Calculated properties

Crystal, System, Theory, Remark, Bader partial charge on that oxygen [e]
O interstitial in amorphous In-Ga-Zn-O (In:Ga:Zn = 1:4:1), "charge state -1, O–Ga bond length 1.94 Å, O–Zn bond lengths 2.08 and 2.42 Å", DFT (r2SCAN), a learned potential made the glass, -0.84
O_i in a-InGaZnO4 (quench rate 3 K/ps), "charge state -1, O–Ga bond length 1.91 Å, O–Zn bond lengths 2.00 and 2.04 Å", DFT (r2SCAN), a learned potential made the glass, -0.95
"oxygen interstitial defect in a-In-Ga-O, In/Ga = 3/1", "defect of charge -1, oxygen–indium bonds 2.18, 2.31 and 2.37 Å long", DFT (r2SCAN), a learned potential made the glass, -0.86